Calculated properties

Q: What does HSE06 give for Mg2Sn2PAs3 (space group C2)?
A: The formation energy from the elements is -0.39 eV/atom.

Q: What does HSE06 give for AlGa₂PSb₂ (space group I4̄m2) (remark: doubtful: it includes the strain energy of another functional's geometry)?
A: The formation energy from the elements is -0.28 eV/atom.

Q: What does PET-OMat-S (machine-learned potential) give for Ge3Si (space group P-4m2) (at 2 GPa)?
A: The orientation-averaged phonon thermal conductivity at 300 K is 50.47 W/(m·K), the phonon thermal conductivity perpendicular to the c-axis at 300 K is 52.19 W/(m·K), the lattice contribution to the c-axis thermal conductivity at 300 K is 47.04 W/(m·K) and the κl,avg (300 K, no isotope scattering) is 57.00 W/(m·K).

Task: estimate the PET-OMat-S (machine-learned potential) result for TiNb₅CN₅ (space group P3m1).
Answer: bulk modulus 292 GPa

Q: What does PET-MAD-S 1.6 (machine-learned potential) give for NbZn (space group P21/m)?
A: The mean atomic volume is 16.1 Å^3/atom.

Task: estimate the HSE06 result for HgCd₂STe₂ (space group P3m1).
Answer: theoretical bandgap 0.43 eV

Q: What does r2SCAN give for In5AlP3As3 (space group P3m1)?
A: The harmonic mean of the directional hole effective masses is 0.150 m_e.

Task: estimate the SG4 result for BaLaZn4 (space group P6/mmm).
Answer: formation energy from the elements -0.24 eV/atom

Q: What does PET-OMat-S (machine-learned potential) give for Al₆PAs₅ (space group P4̄m2)?
A: The bulk modulus is 70 GPa.

Task: estimate the r2SCAN+SOC result for Mo₅Nb₂Ta (space group I4/mmm) (in the TaW₂Mo₅ lattice).
Answer: theoretical bandgap 0.00 eV

Task: estimate the TASK result for GaNbO4 (space group P2/c).
Answer: conduction-band effective mass 1.13 m_e

Q: What does PET-OMAD-S (machine-learned potential) give for Mg2ScPd2 (space group C2/m) (-0.8% uniaxial strain along [001])?
A: The E_strain is 0.000 meV atom⁻¹ and the σ_uniaxial (tensile > 0) is 0.010 GPa.

Experimentally, ZrSi (phase not stated) has a formation enthalpy of -35.4 kcal/mol (298 K).
Q: What does MS2 give for ZrSi (space group F-43m)?
A: The formation energy from the elements is 0.51 eV/atom.

Q: What does rVV10 give for Sn₃S₅Te (space group P31m)?
A: The bulk modulus is 34 GPa.

Q: What does LDA give for ZnBa₂O₂Cl₂ (space group C2/m)?
A: The formation energy from the elements is -2.74 eV/atom.

Q: What does GFN1-xTB (tight binding) give for Ru (elemental ruthenium) (space group R3̄m) (remark: without LO-TO splitting)?
A: The highest-frequency Γ mode without LO–TO splitting is 208 cm⁻¹.